DFT results

Crystal; Case; Functional; Remark; Result
wurtzite Al0.75Sc0.25N doped with 4.17% Gd on the cation sites; zero stress, one Al34Sc12Gd2N48 special quasirandom structure (SQS), single-domain; r2SCAN+rVV10; not checked against measurements; "e33 piezoelectric coefficient 2.19 C m⁻²; e31 piezoelectric coefficient -0.71 C m⁻²; e15 piezoelectric coefficient -0.31 C m⁻²; e31,f piezoelectric coefficient of a substrate-clamped film -1.85 C m⁻²"
polar orthorhombic (Pca21) ZrO2 with La on 12.5% of the cation sites and compensating vacancies on 3.12% of the O sites; (111) film at 0% biaxial strain, one quasi-random Zr28La4O62 cell, single domain, axis 1 the long one and 3 along the polarization as counted from fluorite; r²SCAN; "not checked against measurements; the polar phase is strongly distorted"; "e33 piezoelectric coefficient -0.45 C m⁻²; e31 piezoelectric coefficient -0.54 C m⁻²; e32 piezoelectric coefficient -0.75 C m⁻²; e15 piezoelectric coefficient 0.05 C m⁻²; e24 piezoelectric coefficient 0.72 C m⁻²"